DFT results

| formula | symmetry | functional | volume [A^3/atom] |
|---|---|---|---|
| AlGaNP | P2221 | DFT (r2SCAN) | 15 |
| Al5In2AsSb3P3 | Cm | PET-MAD-S 1.6 (machine-learned potential) | 26 |
| ordered Hf0.25Zr0.25Ti0.5O2 | I-4 | DFT (PBE) | 11 |
| AuNi3Sn4 | P2/m | PET-OMat-S (machine-learned potential) | 19 |
| NiPdIr2Si2Ge2 | Pm | DFT-LDA | 14 |
| Pb2CdCs3F9 | P-3m1 | PW91 | 22 |
| Li4NCl | R-3m | DFT (PBEsol) | 12 |
| SnFeMn2 | Ama2 | MACE-MPA-0 (machine-learned potential) | 14 |